First-principles data

## amorphous In-Zn oxide (In:Zn = 1:1), O atom (bonded to 1 In and 2 Zn; 3.49 Å from the defect) at interstitial H (charge -1; as H on metal; nearest metals Zn at 1.7 Å, In at 1.9 Å, Zn at 2.9 Å, Zn at 3.3 Å and Zn at 3.4 Å)
r2SCAN results
remark: such values missed their lab check; a learned potential made the glass; usually not the lowest form at this charge; includes a lasting rearrangement of the glass
NQCC C_Q for ¹⁷O: 5.11 MHz
EFG asymmetry parameter η: 0.44

## amorphous 2:1:3 indium-gallium-zinc oxide, O atom (bonded to 1 In, 1 Ga and 2 Zn; 2.98 Å from the defect) at an O vacancy (charge +2; the missing O was bonded to 3 In and 1 Zn; nearest metals In at 2.2 Å, Zn at 2.4 Å, In at 2.4 Å, In at 2.5 Å and Zn at 2.8 Å)
r2SCAN results
remark: such values missed their lab check; a learned potential made the glass
NQCC C_Q for ¹⁷O: -2.40 MHz
EFG asymmetry parameter η: 0.35

## amorphous indium gallium oxide with an atomic In:Ga ratio of 2:1, O atom (bonded to 3 Ga; to 1 In and 2 Ga without the defect; 3.42 Å from the defect) at interstitial H (charge +1; as a hydroxyl; nearest metals Ga at 2.4 Å, In at 2.6 Å, Ga at 2.8 Å, Ga at 2.9 Å and In at 3.0 Å)
r2SCAN results
remark: such values missed their lab check; a learned potential made the glass
NQCC C_Q for ¹⁷O: 4.40 MHz
EFG asymmetry parameter η: 0.43

## amorphous 2:3:1 indium-gallium-zinc oxide, O atom (bonded to 1 In, 1 Ga and 2 Zn; 2.80 Å from the defect) at an O vacancy (charge +2; the missing O was bonded to 2 In, 1 Ga and 1 Zn; nearest metals In at 2.1 Å, Ga at 2.2 Å, In at 2.3 Å, Zn at 2.6 Å and In at 3.2 Å)
HSE06 on r2SCAN geometries results
remark: such values missed their lab check; a learned potential made the glass; the sign means little, as η is near 1
NQCC C_Q for ¹⁷O: -3.29 MHz

## amorphous gallium zinc oxide with an atomic Ga:Zn ratio of 1:5, O atom (bonded to 4 Zn; 3.78 Å from the defect) at interstitial H (charge +1; as a hydroxyl; nearest metals Zn at 2.4 Å, Zn at 2.6 Å, Zn at 3.1 Å, Ga at 3.1 Å and Zn at 3.1 Å)
LAK on r2SCAN geometries results
remark: such values missed their lab check; a learned potential made the glass; the sign means little, as η is near 1
NQCC C_Q for ¹⁷O: -1.54 MHz

## Ga2O3 in the amorphous state, O atom (bonded to 3 Ga; 3.22 Å from the defect) at an O vacancy (charge +2; the missing O was bonded to 3 Ga; nearest metals Ga at 1.9 Å, Ga at 2.2 Å, Ga at 2.9 Å, Ga at 3.0 Å and Ga at 3.2 Å)
LAK on r2SCAN geometries results
remark: such values missed their lab check; a learned potential made the glass; includes a lasting rearrangement of the glass
NQCC C_Q for ¹⁷O: 5.80 MHz

## amorphous 3:2:1 indium-gallium-zinc oxide, O atom (bonded to 2 Ga and 1 Zn; 3.75 Å from the defect) at an O vacancy holding one H (charge +1; as H on metal; the missing O was bonded to 1 In, 1 Ga and 2 Zn; nearest metals Ga at 1.9 Å, Zn at 2.3 Å, In at 2.5 Å, Zn at 2.6 Å and Ga at 3.2 Å)
r2SCAN results
remark: such values missed their lab check; a learned potential made the glass; includes a lasting rearrangement of the glass
NQCC C_Q for ¹⁷O: 5.40 MHz
EFG asymmetry parameter η: 0.28

## amorphous 5:1:6 indium-gallium-zinc oxide, O atom (bonded to 1 In and 2 Zn; 3.37 Å from the defect) at an O vacancy holding two H (charge 0; as two H on metals; the missing O was bonded to 1 In and 2 Zn; nearest metals Zn at 1.9 Å, In at 2.1 Å, Zn at 2.1 Å, Zn at 2.8 Å and Zn at 3.0 Å)
r2SCAN results
remark: such values missed their lab check; a learned potential made the glass; includes a lasting rearrangement of the glass
NQCC C_Q for ¹⁷O: 4.18 MHz
EFG asymmetry parameter η: 0.66

## amorphous 1:1:4 indium-gallium-zinc oxide, O atom (bonded to 1 Ga and 3 Zn; 3.96 Å from the defect) at an O vacancy with one H 3.8 Å away (charge -1; as H on metal; the missing O was bonded to 1 In, 1 Ga and 2 Zn; the metals nearest to the vacant site are Zn at 1.6 Å, In at 1.6 Å, Zn at 2.1 Å, Zn at 2.4 Å and Ga at 2.9 Å)
HSE06 on r2SCAN geometries results
remark: such values missed their lab check; a learned potential made the glass; it may ionize in a larger cell; metals trap two of the electrons, and in HSE06 such forms are almost never as stable as charge +1
NQCC C_Q for ¹⁷O: -3.11 MHz

## amorphous 5:1:3 indium-gallium-zinc oxide, O atom (neighbours Ga at 1.84 Å (which has 4 O), Zn at 1.94 Å (4 O), In at 2.13 Å (5 O); 2.44 Å from the defect) at an O vacancy with one H 2.4 Å away (charge -1; as H on metal; the missing O was bonded to 2 In, 1 Ga and 1 Zn; the metals nearest to the vacant site are In at 1.5 Å, In at 1.8 Å, Zn at 2.6 Å, Ga at 2.9 Å and Zn at 3.7 Å)
r2SCAN results
remark: such values missed their lab check; a learned potential made the glass; it may ionize in a larger cell; metals trap two of the electrons, and in HSE06 such forms are almost never as stable as charge +1
NQCC C_Q for ¹⁷O: 6.35 MHz
EFG asymmetry parameter η: 0.14

## amorphous indium zinc oxide with an atomic In:Zn ratio of 5:1, O atom (bonded to 3 In and 1 Zn; 3.41 Å from the defect) at an O vacancy holding two H (charge 0; as two H on metals; the missing O was bonded to 3 In; nearest metals In at 2.0 Å, In at 2.1 Å, In at 2.2 Å, In at 3.3 Å and Zn at 3.3 Å)
r2SCAN results
remark: such values missed their lab check; a learned potential made the glass
NQCC C_Q for ¹⁷O: 2.12 MHz
EFG asymmetry parameter η: 0.42

## amorphous 1:4:1 indium-gallium-zinc oxide, O atom (bonded to 2 Ga and 1 Zn; 3.09 Å from the defect) at interstitial H (charge -1; as H on metal; nearest metals Ga at 1.6 Å, Zn at 1.8 Å, Ga at 2.8 Å, Ga at 2.9 Å and Ga at 3.0 Å)
r2SCAN results
remark: such values missed their lab check; a learned potential made the glass; usually not the lowest form at this charge
NQCC C_Q for ¹⁷O: 5.66 MHz
EFG asymmetry parameter η: 0.53